Simulation summary

At the r2SCAN meta-GGA level, a neutral Co vacancy in Co3GaC (Pm-3m) (Co-rich) shows a unrelaxed formation energy of 1.18 eV and a change of net moment of -2.5 μB. According to r2SCAN meta-GGA, migration of the lanthanum interstitial in C (diamond-cubic, charge state +3) (remark: In r2SCAN, with 2 unpaired electrons, a form that isn't compact lies up to 1.6 eV below the one that the barrier counts from) has a migration barrier (in all three dimensions) of 3.01 eV. According to PBE0, the complex formed by a vacancy on the tin sublattice and substitutional antimony on the tin site in cassiterite (SnO2) (remark: the host may rearrange around Sb_Sn–v_Sn(0); Sb_Sn–v_Sn can rearrange into a lower defect; the host may rearrange around v_Sn(-1); v_Sn can rearrange into a lower defect) has a binding energy (positive if they attract) (Sb_Sn(+1) + v_Sn(-1) → Sb_Sn–v_Sn(0)) of 1.12 eV. According to r²SCAN+rVV10 with HSE06 band edges, As on Se's site in CsAsSe2 (Pbca) (site 8c at 0.02 0.63 0.72) has an emission width at 300 K (electron capture at charge 0) of 0.31 eV.